When an oxygen self-interstitial (O_{i}) in C-type yttrium oxide (charge 0, atom: Y with 7 O at 2.21 to 2.36 Å, 2.2 Å from the defect) is calculated with r2SCAN ΔSCF (remark: such values missed their lab check, which had only other elements), the core-level Y 3d binding-energy shift (relative to the same site in the perfect crystal) is -0.20 eV, the core-level Y 3d binding-energy shift (relative to the mean over Y's sites in the perfect crystal) is -0.22 eV, the initial-state part of the Y 3d shift (relative to the same site in the perfect crystal) is -0.20 eV and the final-state (screening) part of the Y 3d shift (relative to the same site in the perfect crystal) is 0.00 eV.